DFT results

reaction Co(tmeda)* → Co(CH3N(CH3)CH2CHN(CH3)CH3)* + H* on Co(0001), tmeda: tetramethylethylenediamine
functional: optB88-vdW//rev-vdW-DF2
remark: the same calculation in rev-vdW-DF2 missed its lab check; the barrier may be too low, as DFT didn't follow the whole path
barrier height from the adsorbed reactant to the transition state: 1.51 eV

dissociation of adsorbed CH3CHNH into adsorbed CH3CNH and H on Rh(111)
functional: RPBE//rev-vdW-DF2
barrier height from the adsorbed reactant to the transition state: 0.43 eV
saddle-point energy with respect to the gaseous reactant: -0.09 eV

surface reaction PF(ads) → F(ads) + P(ads) on Ir(111)
functional: r2SCAN+rVV10//rev-vdW-DF2
remark: the same calculation in rev-vdW-DF2 missed its lab check
barrier height from the adsorbed reactant to the transition state: 1.18 eV

*Mo(CO) → *Mo + *CO on Mo(111)
functional: RPBE//rev-vdW-DF2
barrier height from the adsorbed reactant to the transition state: 0.17 eV

SiF3I* decomposition to SiF2I* + F* on the Si termination of C49-TiSi2(021) in the a < c < b cell setting
functional: r2SCAN+rVV10//rev-vdW-DF2
remark: the same calculation in rev-vdW-DF2 missed its lab check; the path may rise further; only an estimate, as no saddle converged
barrier height from the adsorbed reactant to the transition state: 0.32 eV
saddle-point energy with respect to the gaseous reactant: -0.01 eV

dissociation of adsorbed CH3CNHCH3 into adsorbed CH3CNHCH2 and H on Ru(0001)
functional: rev-vdW-DF2
remark: this method missed its lab check
barrier height from the adsorbed reactant to the transition state: 0.76 eV

surface reaction CH2CH_ads → CH2_ads + CH_ads at the Al/Co-terminated (110) surface of CoAl
functional: RPBE//rev-vdW-DF2
barrier height from the adsorbed reactant to the transition state: 1.31 eV

the reaction CH3C* → CH3* + C* on W(110)
functional: rev-vdW-DF2
remark: this method missed its lab check
barrier height from the adsorbed reactant to the transition state: 1.72 eV

surface reaction cyclo[C(CH2CH3)(SiH)CHCHCHCH](ads) → cyclo[C(CH2CH3)(Si)CHCHCHCH](ads) + H(ads) on IrSi(011) (Si termination, b < a < c setting)
functional: RPBE//rev-vdW-DF2
barrier height from the adsorbed reactant to the transition state: 0.10 eV

the reaction EtCpH* → (EtCp)* + H* on Ni/Si-terminated NiSi(010) (axes b < a < c), EtCpH: 1-ethylcyclopentadiene
functional: optB88-vdW//rev-vdW-DF2
remark: the same calculation in rev-vdW-DF2 missed its lab check
barrier height from the adsorbed reactant to the transition state: 0.96 eV
saddle-point energy with respect to the gaseous reactant: -1.42 eV

SiCl3F(ads) → SiCl3(ads) + F(ads) on Si-terminated RhSi(011) (MnP type, axes b < a < c)
functional: RPBE//rev-vdW-DF2
remark: further bonds break past the saddle; the reactant is unbound in this method, so this means little
barrier height from the adsorbed reactant to the transition state: 1.26 eV

the reaction CH2CHCH2NC* → CH2CHCHNC* + H* on Ni-terminated δ-Ni2Si(100) (axes b < a < c)
functional: rev-vdW-DF2
remark: this method missed its lab check
barrier height from the adsorbed reactant to the transition state: 0.89 eV